Simulation summary

Ge(110) surface covered with adsorbed chlorine, reaction SiH2Cl2(g) + Cl* → H* + SiHCl3(g) (exchange with a surface group; the two bonds swap partners) at a surface Ge atom, slab model with a 1.36 nm² lateral cell
functional: r²SCAN+rVV10
remark: not checked against measurements; includes the strain of a crowded layer
binding energy before reaction (negative if bound): -0.33 eV
reaction energy after desorption of the gaseous product, relative to the separated reactants: -0.71 eV
E(adsorbed products) − E(separated reactants), before desorption: -1.03 eV
energy cost of desorbing the gaseous product from the surface: 0.32 eV

amorphous SiO2 surface with 4.1 OH nm⁻², etch step (*O)3Si(OH) + HF(g) → (*O)2SiF(OH) + *OH (HF breaking the Si-O back bond), Si site with initial Si–O bond lengths of 1.59, 1.61, 1.64 and 1.65 Å, cell area 1.45 nm²
functional: rev-vdW-DF2//r²SCAN+rVV10
remark: not checked against measurements; one patch of a glass that a learned potential made; one site of one small amorphous model; the surface is metastable, as it has a lower form
initial-state adsorption energy E_ads (negative values indicate binding): -0.70 eV
reaction energy ΔE_r from the isolated reactants to the product: -0.08 eV
lowest reaction energy found among the sites, separated reactants to product: -1.34 eV

H-terminated Si0.5Ge0.5(100)-(2×1) with one H per dimer atom, etch step (*GeH)(*Si)2SiH + HF(g) → (*Si)2SiHF + *GeH2 (HF breaking the Si-Ge dimer bond), Si site, nearest neighbors before the step: H 1.49 Å, Si 2.35 Å, Si 2.36 Å, Ge 2.46 Å, bond broken: 2.46 Å, cell area: 1.22 nm²
functional: rev-vdW-DF2//r²SCAN+rVV10
remark: not checked against measurements; one random arrangement of the alloy
binding energy of the reactant to the surface (negative if bound): -0.16 eV
energy of the product state with respect to the non-interacting reactants: -1.07 eV

H-terminated Si(100)-(2×1), one H per dimer atom, etch step (*Si)2(*SiH)SiH + NH3(g) → (*Si)(*SiH)SiH(NH2) + *SiH (NH3 breaking the Si-Si back bond), periodic surface cell, 1.18 nm² in area
functional: r²SCAN+rVV10
remark: not checked against measurements
initial-state adsorption energy E_ads (negative values indicate binding): -0.25 eV
reaction energy ΔE_r from the isolated reactants to the product: 0.29 eV

tetragonal SrTiO3(001) exposing a bare TiO2 surface plane, etch step CH3Cl(g) → CH3 (on 1 O) + Cl (on 1 Ti) (CH3Cl breaking its C-Cl bond), periodic surface cell, 1.21 nm² in area
functional: HSE06-D3(BJ)//r²SCAN+rVV10
remark: not checked against measurements
initial-state adsorption energy E_ads (negative values indicate binding): -0.71 eV
reaction energy ΔE_r from the isolated reactants to the product: -1.59 eV

pristine W(110) surface, reaction HfCl4 → HfCl3* + Cl* (dissociative adsorption), slab model with a 1.13 nm² lateral cell
functional: r²SCAN+rVV10
remark: not checked against measurements
binding energy before reaction (negative if bound): -3.09 eV
overall reaction energy, from the separated reactants to the product: -3.03 eV
energy of the product at the best site found, relative to the separated reactants: -3.20 eV

OH-terminated amorphous InGaZnO4 (6.9 OH/nm²), reaction O-In(NMe2)2* + H2O → O-In(NMe2)(OH)* + HNMe2 (co-reactant's ligand exchange; following O-H* + In(NMe2)3 → O-In(NMe2)2* + HNMe2; the grafted In is bonded to one O and one OH of the surface), slab model with a 1.16 nm² lateral cell
functional: r²SCAN+rVV10
remark: not checked against measurements; one patch of a glass that a learned potential made
binding energy before reaction (negative if bound): -0.72 eV
reaction energy after desorption of the gaseous product, relative to the separated reactants: -0.01 eV
ΔE_rxn from the separated reactants to the separated products, at the most favourable site found: -0.31 eV
E(adsorbed products) − E(separated reactants), before desorption: -1.49 eV
energy cost of desorbing the gaseous product from the surface: 1.48 eV

CaF2(111) slab, ligand transfer F* + SiCl4 → Cl* + SiFCl3, which hands Cl to a top Ca atom (originally bonded to 7 F), periodic surface cell, 1.52 nm² in area
functional: rev-vdW-DF2//r²SCAN+rVV10
remark: not checked against measurements
initial-state adsorption energy E_ads (negative values indicate binding): -0.28 eV
ΔE_r from isolated reactants to desorbed products: -0.59 eV
energy of the adsorbed products relative to the separated reactants, before desorption: -0.88 eV
desorption energy of the gaseous reaction product: 0.30 eV